Simulation summary

CuSiO$_3$ (space group Pmma, No. 51) (uniaxial [010] strain of -3%) was studied in r²SCAN+rVV10 (remark: not the ground state), where its maximum spin magnetic moment on a single atom equals 0.691 μB. Within PBEsol+SOC, Fr2Mn2BrCl5 (space group Amm2) (remark: not the ground state) is found to have a maximum spin magnetic moment on a single atom of 4.420 μB and a maximum absolute local orbital moment of 0.003 μB.